When the reaction Ru(chd)(CO)3 → Ru(chd)(CO)2* + CO (neutral ligand's displacement; chd = 1,3-cyclohexadiene) on hydroxylated α-Al2O3(0001), with 15.3 bridging OH per nm² (1.37 nm² cell) is calculated with RPBE//r²SCAN+rVV10 (remark: not checked against measurements), the adsorption energy before reaction (negative if bound) is 0.26 eV, the reaction energy from separated reactants to separated products is 2.35 eV, the E_rxn at the most stable site found (separated products vs. separated reactants) is 1.74 eV, the reaction energy from separated reactants to adsorbed products, before desorption is 2.39 eV and the energy required to desorb the gaseous product is -0.04 eV. When the reaction N-HfCl2(NH2)* + NH3 → N-HfCl(NH2)2* + HCl (co-reactant's ligand exchange; following N-H* + HfCl4 → N-HfCl3* + HCl and then N-HfCl3* + NH3 → N-HfCl2(NH2)* + HCl; the grafted Hf is bonded to one N and three NH2 of the surface) on β-Si3N4(0001) surface with 6.0 NH2/nm² and 6.0 NH/nm² (1.50 nm² supercell) is calculated with HSE06-D3(BJ)//r²SCAN+rVV10 (remark: not checked against measurements), the adsorption energy before reaction (negative if bound) is -0.46 eV, the reaction energy from separated reactants to separated products is 1.37 eV, the reaction energy from separated reactants to adsorbed products, before desorption is -0.45 eV and the energy required to desorb the gaseous product is 1.81 eV. We ran rev-vdW-DF2//r²SCAN+rVV10 on the etch step (*Ge)(*Si)(*SiCl)SiCl + HCl(g) → (*Si)(*SiCl)SiCl2 + *GeH (HCl breaking the Si-Ge back bond; Ge in place of one of the site's Si neighbours) on Cl-terminated Si(100)-(2×1) (one Cl per dimer atom) (cell area 1.18 nm²) (remark: not checked against measurements) and found that its reactant adsorption energy (negative if bound) is -0.15 eV and its ΔE (separated reactants → product) is 0.28 eV. When the reaction SiCl2(g) → SiCl2* (addition to dangling bonds; the Si atom bridges the two sites) at the two atoms of one dimer (bare Ge and bare Ge) on otherwise Cl-covered Si(001) with a (2×1) reconstruction (2.36 nm² supercell) is calculated with rev-vdW-DF2//r²SCAN+rVV10 (remark: not checked against measurements; one of the step's bonds has already formed), the adsorption energy before reaction (negative if bound) is -1.19 eV. We ran HSE06-D3(BJ)//r²SCAN+rVV10 on the ligand transfer F* + HCl → Cl* + HF, which hands Cl to the added Al atom (originally bonded to 5 F) on defective α-AlF3(01-12) surface with one AlF3 added as an ad-unit (1.92 nm² supercell) (remark: not checked against measurements) and found that its adsorption energy before reaction (negative if bound) is -0.96 eV, its reaction energy from the separated reactants to the separated products is 0.22 eV, its reaction energy from the separated reactants to the adsorbed products, before desorption is 0.02 eV and its E_des(product) is 0.20 eV. When the reaction NH3(g) + H* → NH2* + H2(g) (exchange with a surface group; the molecule's H atom bonds to the surface group's H atom, and the rest of the molecule stays on the surface) at a surface Ga atom on otherwise bare GaN(11-20) (1.14 nm² supercell) is calculated with ωB97M-V//r²SCAN+rVV10 (remark: not checked against measurements), the adsorption energy before reaction (negative if bound) is -1.89 eV, the reaction energy from separated reactants to separated products is -0.12 eV, the reaction energy from separated reactants to adsorbed products, before desorption is -0.22 eV and the energy required to desorb the gaseous product is 0.10 eV. We ran HSE06-D3(BJ)//r²SCAN+rVV10 with a ωB97M-V cluster correction on the etch step (*Ge)SiI3 + I2(g) → *GeI + SiI4(g) (I2 breaking the last Si-Ge back bond) on Ge(111) with a monolayer of H (one on each outermost Ge atom) (cell area 1.25 nm²) (remark: not checked against measurements) and found that its reactant adsorption energy (negative if bound) is -0.58 eV, its reaction energy from separated reactants to separated products is -1.07 eV, its reaction energy from separated reactants to adsorbed products is -1.75 eV and its E_des of the gaseous product is 0.68 eV. We ran HSE06-D3(BJ)//r²SCAN+rVV10 on the reaction CH3(g) + H* → CH4(g) (abstraction by a radical) at a surface Al atom on H-covered AlN(0001) (H on three top atoms in four, 1.00 nm² cell) (remark: not checked against measurements) and found that its adsorption energy before reaction (negative if bound) is -1.09 eV, its reaction energy from separated reactants to separated products is -1.01 eV, its reaction energy from separated reactants to adsorbed products, before desorption is -1.64 eV and its energy required to desorb the gaseous product is 0.63 eV. When the reaction O-SiMe2(NMe2)* + HCOOH → O-SiMe2(O2CH)* + HNMe2 (co-reactant's ligand exchange; following O-H* + SiMe2(NMe2)2 → O-SiMe2(NMe2)* + HNMe2; the grafted Si is bonded to one O of the surface) on α-cristobalite SiO2(101) with single silanols (one OH per surface Si) at 4.9 per nm² (1.63 nm² supercell) is calculated with HSE06-D3(BJ)//r²SCAN+rVV10 (remark: not checked against measurements), the adsorption energy before reaction (negative if bound) is -0.25 eV, the reaction energy from separated reactants to separated products is -0.45 eV, the reaction energy from separated reactants to adsorbed products, before desorption is -0.73 eV and the energy required to desorb the gaseous product is 0.28 eV. We ran r²SCAN+rVV10 on the reaction Ga(CH3)3(g) → Ga(CH3)2* + CH3* (dissociative adsorption; Ga(CH3)2 goes to the As atom and CH3 to the Ga atom) at a threefold atom at the trench's edge and the dimer atom that it bears (bare Ga and bare As) on clean β2(2×4)-reconstructed GaAs(001) (2.55 nm² supercell) (remark: not checked against measurements) and found that its adsorption energy before reaction (negative if bound) is -0.64 eV and its reaction energy ΔE, separated reactants → product is -1.53 eV. When the reaction O-H* + Hf(OMe)4 → O-Hf(OMe)3* + MeOH (first ligand exchange) on hydroxylated HfO2 (monoclinic) (-111), 2.3 terminal + 2.3 bridging OH/nm^2 (1.31 nm² supercell) is calculated with RPBE//r²SCAN+rVV10 (remark: not checked against measurements), the adsorption energy before reaction (negative if bound) is -1.13 eV, the reaction energy from separated reactants to separated products is -0.45 eV, the E_rxn at the most stable site found (separated products vs. separated reactants) is -1.07 eV, the reaction energy from separated reactants to adsorbed products, before desorption is -0.63 eV and the energy required to desorb the gaseous product is 0.18 eV. When the reaction O-H* + HfCl4 → O-HfCl3* + HCl (first ligand exchange) on hydroxylated m-ZrO2(-111) (4.5 bridging OH nm⁻²) (1.33 nm² supercell) is calculated with RPBE//r²SCAN+rVV10 (remark: not checked against measurements; a more strongly bound state lies off this path), the adsorption energy before reaction (negative if bound) is -1.15 eV. We ran ωB97M-V//r²SCAN+rVV10 on the reaction NH3(g) + CH3* → NH2* + CH4(g) (exchange with a surface group; the molecule's H atom bonds to the surface group's C atom, and the rest of the molecule stays on the surface) at a surface Ga atom on otherwise H-covered In0.25Ga0.75N(0001) (H on three top atoms in four, a neighbouring Ga bears H, 1.11 nm² cell) (remark: not checked against measurements; one random arrangement of the alloy) and found that its adsorption energy before reaction (negative if bound) is -1.80 eV, its reaction energy from separated reactants to separated products is -0.37 eV, its reaction energy from separated reactants to adsorbed products, before desorption is -0.71 eV and its energy required to desorb the gaseous product is 0.34 eV. When the etch step CF4(g) → CF2 (on 1 O) + 2 F (each on 1 Ti) (CF4 breaking its C-F bond) on bare tetragonal SrTiO3(001), TiO2-ended (1.21 nm² cell) is calculated with HSE06-D3(BJ)//r²SCAN+rVV10 (remark: not checked against measurements), the adsorption energy before reaction (negative if bound) is -0.26 eV and the ΔE_rxn (separated reactants → product) is -2.02 eV. When the reaction NH3(g) → NH2* + H* (dissociative adsorption) at two neighbouring top atoms (bare C and bare C) on 4H-SiC(000-1) with H on all other sites (0.98 nm² supercell) is calculated with rev-vdW-DF2//r²SCAN+rVV10 (remark: not checked against measurements), the adsorption energy before reaction (negative if bound) is -1.23 eV and the reaction energy ΔE, separated reactants → product is -3.08 eV. When the reaction SiH3CH3(g) → SiH2CH3* + H* (dissociative adsorption) at the two atoms of one dimer (bare Si and bare Si) on adsorbate-free Si(001)-2×1 with one Sb atom on the nearest crystallographically similar top site not bonded to the site (2.36 nm² supercell) is calculated with r²SCAN+rVV10 (remark: not checked against measurements), the adsorption energy before reaction (negative if bound) is -0.54 eV and the reaction energy ΔE, separated reactants → product is -2.44 eV. When the etch step SF4(g) → F (on 1 Ti) + SF3 (on 1 O) (SF4 breaking its S-F bond) on bare anatase TiO2(101) (1.16 nm² cell) is calculated with HSE06-D3(BJ)//r²SCAN+rVV10 (remark: not checked against measurements), the reactant adsorption energy (negative if bound) is -0.96 eV and the ΔE (separated reactants → product) is -1.01 eV. We ran r²SCAN+rVV10 on the etch step NF3(g) → F (on 1 Re) + NF2 (on 1 Re) (NF3 breaking its N-F bond) on clean (0001) surface of rhenium (1.05 nm² supercell) (remark: not checked against measurements) and found that its adsorption energy before reaction (negative if bound) is -0.60 eV and its ΔE_rxn (separated reactants → product) is -3.12 eV. When the etch step *In + *PH2 + HCl(g) → *In-Cl + PH3(g) (HCl turning PH2 into PH3; once the site has reacted with 2 HCl) on InP(110) at zero adsorbate coverage (1.47 nm² supercell) is calculated with ωB97M-V//r²SCAN+rVV10 (remark: not checked against measurements; the reference surface relaxed to a lower form), the adsorption energy before reaction (negative if bound) is -0.50 eV, the reaction energy from the separated reactants to the separated products is -0.24 eV, the reaction energy ΔE = E(separated products) − E(separated reactants), best site found is -0.58 eV and the reaction energy from the separated reactants to the adsorbed products, before desorption is -0.30 eV.